Relaxed structures from a DFT study of these cases:
- a Si dangling bond (backed by two Si and one Ge) with added OH near the interface of SiO2 on Si0.5Ge0.5(001) strained to Si
- a Si dangling bond (backed by two Si and one Ge) near the interface of SiO2 on Si0.5Ge0.5(001) strained to Si

They can include metastable forms and reference structures, such as a clean host or a free molecule. Learned potentials proposed many of the starting structures, and made any amorphous part.

A periodic cell (Ge44H6O70Si89), relaxed in r2SCAN:
209
Lattice="10.8886 0 0 0 10.8886 0 0.5626 0.159 30.5215" pbc="T T T"
O 2.872 8.154 0.133
O 8.389 2.658 0.248
Si 4.418 4.156 0.637
Si 1.703 7.076 0.583
Si 3.942 9.317 0.627
Si 1.316 1.235 0.714
Si 7.291 1.538 0.764
Si 9.455 3.775 0.837
Si 7.496 7.416 0.762
Si 9.178 9.13 0.801
Si 2.815 5.4 1.874
Si 8.3 5.501 1.954
Ge 0.167 8.226 1.979
Ge 5.618 8.237 1.972
Si 2.817 10.876 2.003
Ge 5.731 2.8 2.052
Si 8.289 10.841 2.144
Ge 0.11 2.635 2.183
Ge 4.205 6.771 3.324
Ge 4.221 1.393 3.359
Si 1.538 4.091 3.396
Ge 9.696 6.794 3.413
Si 1.505 9.557 3.442
Si 7.033 4.169 3.466
Si 6.881 9.567 3.501
Ge 9.628 1.281 3.581
Si 2.892 2.772 4.791
Ge 0.164 5.404 4.845
Ge 5.566 5.436 4.833
Si 2.883 8.181 4.76
Si 8.309 8.199 4.799
Si 8.325 2.781 4.866
Ge 0.153 10.812 4.938
Ge 5.532 10.912 4.883
Ge 1.556 1.389 6.231
Si 4.2 4.089 6.24
Ge 1.563 6.822 6.217
Ge 6.979 6.829 6.228
Si 4.162 9.518 6.231
Ge 6.966 1.408 6.256
Si 9.669 4.078 6.267
Si 9.616 9.489 6.279
Si 2.87 5.429 7.643
Si 8.306 5.418 7.629
Ge 5.584 8.219 7.641
Si 2.845 10.861 7.637
Si 8.293 10.874 7.648
Ge 0.167 2.75 7.671
Ge 5.588 2.783 7.668
Ge 0.152 8.176 7.651
Ge 4.186 1.365 9.025
Ge 9.653 6.774 9.042
Ge 9.639 1.356 9.07
Si 1.553 4.089 9.06
Si 6.989 4.105 9.069
Ge 4.206 6.815 9.063
Si 1.514 9.536 9.055
Si 6.955 9.557 9.06
Si 8.305 8.179 10.403
Si 2.892 2.753 10.454
Si 8.31 2.763 10.478
Ge 5.606 5.427 10.48
Ge 11.039 5.389 10.461
Si 2.859 8.216 10.458
Ge 5.557 10.899 10.456
Ge 11.028 10.851 10.485
Si 9.6 9.489 11.826
Ge 1.566 1.366 11.862
Ge 6.919 1.411 11.882
Si 4.227 4.079 11.876
Si 9.668 4.073 11.892
Ge 1.545 6.787 11.852
Ge 7.011 6.824 11.876
Si 4.175 9.579 11.864
Ge 10.963 8.123 13.217
Ge 5.592 8.254 13.21
Si 8.222 10.812 13.182
Ge 11.074 2.735 13.273
Si 2.915 5.421 13.262
Si 8.346 5.424 13.293
Si 2.87 10.896 13.33
Ge 5.567 2.802 13.382
Ge 9.608 1.254 14.51
Ge 4.276 6.856 14.633
Si 1.464 9.449 14.562
Si 1.598 4.083 14.662
Si 6.919 9.547 14.683
Ge 4.179 1.401 14.832
Si 7.026 4.155 14.751
Ge 9.647 6.786 14.769
Si 10.941 10.727 15.867
Si 8.38 2.664 15.974
Si 2.808 8.173 15.973
Ge 11.134 5.39 16.101
Ge 5.825 5.717 16.13
Si 8.273 8.243 16.091
Si 3.031 3.002 16.226
Ge 5.621 10.892 16.192
O 1.09 0.898 16.565
Si 10.086 3.611 17.255
Si 7.323 1.171 17.432
Si 4.243 4.606 17.367
Si 1.839 6.584 17.399
Si 3.981 9.602 17.371
Si 9.449 9.759 17.38
Si 0.814 2.005 17.718
O 2.307 2.658 17.716
Ge 6.955 7.188 17.787
O 3.078 5.639 17.917
O 8.42 10.934 17.925
H 3.064 10.553 18.061
H 9.658 4.001 18.61
O 6.823 2.015 18.738
O 5.027 3.978 18.65
O 1.125 7.214 18.721
O 10.009 8.966 18.707
Si 5.345 8.553 18.901
O 11.234 1.191 19.038
Si 6.337 3.41 19.399
O 7.56 4.485 19.437
O 9.613 6.418 19.478
Si 10.654 7.673 19.454
Si 8.03 6.036 19.668
O 5.942 9.851 19.738
O 4.773 7.524 20.056
Si 10.948 1.234 20.624
O 5.871 3.112 20.902
O 11.069 8.138 20.947
O 9.357 1.176 20.985
O 0.695 2.609 21.153
Si 5.659 10.409 21.239
O 4.669 0.792 21.308
O 7.768 6.341 21.258
O 0.73 10.78 21.255
O 3.281 2.976 21.526
Si 4.584 7.667 21.664
Si 4.738 2.348 21.757
O 7.064 10.892 21.844
O 1.605 4.973 21.898
Si 10.962 9.442 21.898
O 3.058 7.273 22.021
Si 8.619 0.258 22.111
Si 1.798 3.353 22.061
O 4.959 9.197 22.07
O 9.382 9.718 22.15
O 5.54 6.666 22.491
Si 7.041 6.113 22.696
Si 2.342 6.071 22.832
O 7.029 4.551 23.149
O 5.235 2.534 23.29
O 0.817 9.165 23.297
O 8.759 0.985 23.54
O 1.519 2.829 23.562
O 3.48 5.229 23.62
O 1.345 6.684 23.941
O 7.723 6.971 23.893
Si 6.238 3.506 24.117
H 1.989 3.218 24.307
Si 0.685 8.061 24.465
O 10.033 7.77 24.771
Si 8.118 1.204 24.998
O 7.235 2.562 24.97
O 5.377 4.384 25.171
Si 3.941 5.113 25.155
Si 8.606 7.219 25.225
O 7.219 10.788 25.403
O 2.791 4.175 25.819
O 4.034 6.58 25.812
O 1.385 8.603 25.799
O 9.353 1.411 26.019
O 8.773 5.811 26.023
O 7.974 8.354 26.213
O 5.453 8.828 26.185
Si 6.893 9.554 26.413
H 2.816 10.609 26.385
O 0.817 2.627 26.648
Si 4.563 7.66 26.9
Si 2.16 9.427 26.953
Si 10.207 2.201 27.133
Si 2.065 3.54 27.115
O 9.446 3.595 27.47
Si 9.003 5.156 27.489
O 3.284 8.406 27.561
O 3.14 2.61 27.878
O 5.266 4.187 27.939
O 6.925 10.188 27.911
O 5.44 6.832 27.983
O 1.617 4.769 28.055
O 1.103 9.912 28.084
O 10.181 6.031 28.226
O 5.421 1.48 28.271
O 7.614 5.239 28.287
O 10.377 1.157 28.37
Si 4.593 2.841 28.545
Si 6.055 5.466 28.598
Si 6.18 0.24 29.001
Si 0.601 5.522 29.055
H 8.293 7.961 29.089
Si 11.035 10.743 29.089
O 7.652 7.547 29.679
O 9.918 9.727 29.713
O 1.428 6.712 29.778
O 5.11 10.226 29.82
O 7.279 0.896 29.984
O 4.449 3.138 30.134
O 10.951 4.448 30.125
H 2.444 2.29 30.23
O 5.789 5.4 30.207
O 0.957 0.321 30.403

A periodic cell (Ge44H6O70Si89), relaxed in HSE06:
209
Lattice="10.8886 0 0 0 10.8886 0 0.5626 0.159 30.5215" pbc="T T T"
O 2.873 8.144 0.146
O 8.379 2.656 0.265
Si 4.419 4.157 0.635
Si 1.706 7.065 0.589
Si 3.94 9.307 0.637
Si 1.317 1.215 0.716
Si 7.285 1.532 0.77
Si 9.447 3.769 0.849
Si 7.506 7.409 0.782
Si 9.184 9.13 0.81
Si 2.821 5.398 1.879
Si 8.297 5.494 1.972
Ge 0.168 8.216 1.985
Ge 5.619 8.23 1.979
Si 2.807 10.857 2.013
Ge 5.722 2.791 2.054
Si 8.285 10.836 2.147
Ge 0.113 2.624 2.182
Ge 4.205 6.766 3.33
Ge 4.211 1.383 3.36
Si 1.542 4.084 3.393
Ge 9.695 6.789 3.42
Si 7.026 4.16 3.47
Si 1.502 9.543 3.453
Si 6.881 9.562 3.504
Ge 9.627 1.276 3.583
Si 2.888 2.766 4.791
Ge 0.165 5.395 4.843
Ge 5.562 5.429 4.837
Si 2.881 8.173 4.766
Si 8.306 8.194 4.799
Si 8.321 2.775 4.865
Ge 0.147 10.803 4.94
Ge 5.527 10.906 4.882
Ge 1.553 1.382 6.229
Si 4.194 4.082 6.24
Ge 1.562 6.811 6.218
Ge 6.977 6.823 6.227
Si 4.158 9.512 6.231
Ge 6.963 1.4 6.254
Si 9.665 4.071 6.263
Si 9.609 9.482 6.279
Si 2.867 5.419 7.642
Si 8.303 5.409 7.624
Ge 0.147 8.168 7.645
Ge 5.58 8.213 7.638
Si 2.841 10.853 7.633
Si 8.288 10.866 7.645
Ge 0.161 2.743 7.667
Ge 5.584 2.776 7.662
Ge 4.181 1.359 9.019
Ge 9.649 6.767 9.036
Si 1.51 9.528 9.047
Ge 9.632 1.35 9.066
Si 1.549 4.081 9.056
Si 6.986 4.098 9.061
Ge 4.201 6.809 9.06
Si 6.951 9.55 9.056
Si 2.887 2.746 10.446
Si 8.299 8.172 10.394
Ge 5.554 10.893 10.45
Si 8.303 2.757 10.471
Ge 5.603 5.42 10.47
Ge 11.035 5.384 10.454
Si 2.852 8.211 10.451
Ge 11.023 10.843 10.475
Ge 1.54 6.782 11.847
Si 9.594 9.482 11.815
Ge 1.562 1.357 11.851
Ge 6.913 1.405 11.878
Si 4.221 4.072 11.863
Si 9.66 4.068 11.88
Ge 7.005 6.818 11.866
Si 4.165 9.574 11.853
Si 2.913 5.413 13.249
Ge 10.955 8.121 13.209
Ge 5.581 8.248 13.194
Si 8.218 10.801 13.171
Ge 11.067 2.728 13.255
Si 8.339 5.416 13.28
Si 2.864 10.888 13.319
Ge 5.556 2.796 13.372
Ge 9.606 1.247 14.494
Si 1.592 4.075 14.639
Ge 4.268 6.851 14.62
Si 1.459 9.446 14.554
Si 7.018 4.151 14.734
Si 6.909 9.539 14.666
Ge 4.168 1.392 14.822
Ge 9.635 6.781 14.755
Si 8.371 2.657 15.947
Si 10.932 10.72 15.855
Si 2.802 8.166 15.962
Ge 11.129 5.383 16.071
Ge 5.819 5.714 16.115
Si 8.251 8.232 16.075
Si 3.014 2.995 16.209
Ge 5.614 10.882 16.176
O 1.072 0.876 16.582
Si 10.075 3.608 17.221
Si 4.231 4.598 17.345
Si 7.317 1.167 17.407
Si 1.829 6.573 17.379
Si 3.977 9.593 17.36
Si 9.43 9.748 17.351
Si 0.798 2.006 17.708
O 2.288 2.657 17.693
Ge 6.942 7.179 17.781
O 3.069 5.632 17.892
O 8.413 10.93 17.893
H 3.061 10.546 18.043
O 5.022 3.969 18.62
H 9.638 4.013 18.569
O 6.818 2.017 18.706
O 1.105 7.198 18.693
O 9.994 8.947 18.666
Si 5.333 8.548 18.899
O 11.216 1.23 19.045
Si 6.326 3.403 19.376
O 7.548 4.477 19.424
Si 10.641 7.667 19.428
O 9.601 6.414 19.472
Si 8.022 6.024 19.661
O 5.926 9.846 19.732
O 4.766 7.526 20.056
Si 10.936 1.25 20.63
O 5.849 3.101 20.872
O 11.065 8.153 20.909
O 9.348 1.188 20.997
O 0.682 2.616 21.175
O 7.763 6.32 21.25
Si 5.649 10.405 21.23
O 0.717 10.789 21.238
O 4.659 0.786 21.299
O 3.268 2.967 21.527
Si 4.726 2.341 21.74
Si 4.585 7.668 21.663
O 7.057 10.887 21.827
O 1.605 4.97 21.916
Si 10.951 9.447 21.868
O 3.065 7.264 22.022
Si 8.609 0.251 22.103
Si 1.793 3.352 22.074
O 4.951 9.199 22.064
O 9.372 9.715 22.115
O 5.553 6.683 22.489
Si 7.046 6.111 22.692
Si 2.343 6.074 22.84
O 7.009 4.553 23.15
O 5.235 2.527 23.266
O 0.799 9.165 23.266
O 8.746 0.948 23.544
O 1.524 2.823 23.571
O 3.476 5.237 23.634
O 1.344 6.701 23.936
O 7.749 6.958 23.881
Si 6.226 3.495 24.104
H 1.98 3.22 24.318
Si 0.684 8.079 24.45
O 10.04 7.785 24.781
O 7.229 2.551 24.946
Si 8.108 1.195 24.995
O 5.356 4.349 25.168
Si 3.936 5.102 25.164
Si 8.614 7.224 25.22
O 7.206 10.793 25.422
O 2.774 4.179 25.826
O 4.052 6.561 25.825
O 1.397 8.645 25.764
O 9.346 1.418 26.008
O 8.788 5.823 26.025
O 7.965 8.359 26.194
O 5.448 8.819 26.202
Si 6.884 9.552 26.42
H 2.833 10.622 26.415
O 0.814 2.618 26.657
Si 4.559 7.649 26.91
Si 2.16 9.432 26.947
Si 10.201 2.195 27.126
Si 2.06 3.534 27.122
O 9.444 3.592 27.459
Si 9.008 5.155 27.483
O 3.268 8.391 27.548
O 3.144 2.61 27.874
O 5.277 4.178 27.943
O 6.91 10.183 27.919
O 5.429 6.824 27.999
O 1.61 4.748 28.074
O 1.09 9.901 28.072
O 10.187 6.017 28.228
O 5.413 1.476 28.292
O 7.613 5.24 28.268
O 10.364 1.141 28.354
Si 4.591 2.842 28.549
Si 6.059 5.459 28.599
Si 6.174 0.235 29.013
Si 0.597 5.51 29.066
H 8.317 7.96 29.121
Si 11.03 10.735 29.079
O 7.684 7.522 29.698
O 9.923 9.722 29.722
O 1.431 6.692 29.791
O 5.11 10.224 29.839
O 7.273 0.891 29.992
O 4.433 3.153 30.131
O 10.935 4.452 30.14
H 2.48 2.263 30.25
O 5.804 5.386 30.207
O 0.959 0.323 30.382
